| Formula | Symmetry | System | Theory | Remark | Result | expt. |
|---|---|---|---|---|---|---|
| bcc Fe(110) surface | - | slab thickness = 4.0 Å | optB88-vdW | doubtful: it includes the strain energy of another functional's geometry | surface energy 2.80 J/m² | Fe (bcc, Im-3m): mean surface energy 2.1 J/m² |
| CuNiTe$_2$ | - | film with its surfaces parallel to the (10$\bar{1}$0) planes, thickness ≈ 7 Å, S substituted for the outermost Te | PW91 | - | work function 5.34 eV | - |
| zinc-blende BeSe | - | - | PBEsol | - | mean electron mass 0.34 electron masses | - |
| MnBi$_2$Te$_4$ | R$\bar{3}$m, #166 | neutral Te-on-Mn antisite defect, 28-atom supercell, referenced to the pure elements | PBE+D3(BJ) | - | defect formation energy 1.14 eV | - |
| trigonal Te | - | neutral F in an interstitial position, simulation box of 27 atoms | PBEsol | - | calculated gap between filled and empty levels 0.000 eV | - |
| Pt2Li3AgH4 | C2 | - | PBEsol | - | mean distance from Ag to its nearest neighbour 1.860 Å | - |
| TaNb7C2N2 | Pm | - | PET-OMat-S (machine-learned potential) | - | shear modulus (Hill average) 88.74 GPa; Young's modulus (Hill average) 234.3 GPa; highest zone-centre vibration of the computed cell 640.3 cm⁻¹; energy of mixing from Nb4CN and Ta4CN in the P21/m structure -0.266 meV/atom; Poisson's ratio (Hill average) 0.321; longitudinal speed of sound in a polycrystal 6.224 km/s | - |
| Na$_2$PdC$_2$ | P$\bar{3}$m1, #164 | neutral Pd-on-Na antisite defect, -2% biaxial strain in the (0001) plane of the ordered structure, 30-atom supercell | r2SCAN | - | largest spin moment on one atom 0.309 μB | - |
| Ge$_2$Si$_3$ | R3m, #160 | neutral Si vacancy (site 5 of 6), supercell of 40 atoms, under silicon-rich conditions | PBEsol | doubtful: it includes the strain energy of another functional's geometry | defect formation energy 2.47 eV | - |
| WSO$_6$ | R$\bar{3}$, #148 | - | PBE0@PBE | - | calculated band gap 4.27 eV | - |
| Nb$_3$Al$_8$ | C2/m, #12 | Ge incorporated on the Al sublattice (site 2 of 4), site fraction 1/24 | PBE | - | lattice constant a 9.537 Å; lattice constant b 3.819 Å; lattice constant c 10.03 Å; mean distance from the doped site to its 12 nearest neighbours 2.845 Å; change in volume per atom 0.046 % | - |
| In$_2$GaAl$_2$As$_5$(11$\bar{2}$0) surface | R3m, #160 | slab thickness = 6.2 Å | PBEsol | - | mean distance to the nearest neighbour 2.500 Å; distance between the film's outermost nuclei 4.897 Å; shortest distance between two atoms 2.428 Å | - |
| Pt$_2$PdNiSi$_4$ | Pm, #6 | - | PBEsol | - | lattice constant a 5.426 Å; lattice constant b 3.519 Å; lattice constant c 5.894 Å; β of the conventional cell 90.12 ° | - |
| Cu$_2$Al$_3$(10$\bar{1}$0) surface | P$\bar{3}$m1, #164 | slab thickness = 10.8 Å | LDA | doubtful: it includes the strain energy of another functional's geometry | surface energy 1.73 J/m² | - |
| wurtzite MgO(11$\bar{2}$0) surface | - | slab thickness = 5.0 Å | HSE06 | - | calculated band gap 4.20 eV | bulk MgO (rock-salt, Fm-3m): band gap 8.0 eV (approximate value) |
| In2GaAlAs4 | Pmm2 | - | PBE | - | calculated widest gap near the Fermi level 0.410 eV; calculated gap between filled and empty levels 0.410 eV | - |